DFT results

We ran DFT (PBEsol) on Rh4Al9In3 [P1] and found that its formation energy is -0.48 eV/atom.
When the (10-11) surface of Pd2Te3 [R-3c] (11.5 Å film) is calculated with HSE06 hybrid DFT (remark: doubtful: it includes the strain energy of another functional's geometry), the surface energy is 0.42 J/m2.
When NbZrHf6N8 [C2, #5] is calculated with r2SCAN meta-GGA, the formation energy is -1.91 eV/atom.
We ran PET-OMat-S (machine-learned potential) on La(Sr) (15-fold site) in Ga4Ir2Sr3 [C2/m, #12] (1 in every 12 substituted) and found that its substitution energy is -0.64 eV.
We ran HSE06+D3(BJ) on SiGeS4 [P2_1, #4] and found that its mean electron effective mass is 0.92 m_e.
When a Ni2Nb(001) slab [I4/mmm, #139] (t_film = 3.9 Å) is calculated with DFT-LDA, the density of states within about 0.2 eV of the Fermi level is 1.589 states/eV per atom.
We ran HSE06 hybrid DFT on a MgCaP(100) slab [I4/mmm, #139] (t_film = 4.1 Å) and found that its theoretical band gap is 0.79 eV.
We ran DFT (PBEsol) on Ag2B2SSe3 [C2, #5] and found that its static dielectric constant is 11.1.
When a RuVBaO6(11-20) slab [P312, #149] (t_film = 10.2 Å) is calculated with r2SCAN meta-GGA (remark: not the ground state), the surface energy is 0.38 J/m2.
We ran HSE06 hybrid DFT on Al4Ni3Ti [I4/mmm, #139] (remark: doubtful: it includes the strain energy of another functional's geometry) and found that its formation energy is -0.58 eV/atom.
We ran AM05 on Ga substituting for Si in YMn2Si2 [I4/mmm] (10% Ga) and found that its density of states within about 0.4 eV of the Fermi level is 0.663 states/eV per atom, its spin polarisation near the Fermi level is -10.73 %, its net spin moment of the cell is 17.58 μB and its largest spin moment on one atom is 1.930 μB.
When Al(Si) in beta-Si3N4 (1 in every 12 substituted) is calculated with DFT (PBEsol) (remark: doubtful: the moment doesn't fit the electron count, so bands are partly filled on this k-mesh), the net spin moment of the cell is 0.776 μB and the largest spin moment on one atom is 0.129 μB.